copper in No. 225, substitutional Co-Cl pair (both on Cu sites), separated by 4.39 Å, their lattice sites by 4.37 Å, 2 host atoms adjacent to both, 108-site supercell / r2SCAN meta-GGA (remark: a lower filling of the d orbitals may be missing) / magnetic moment of Co 1.86 μB / magnetic moment of Cl 0.00 μB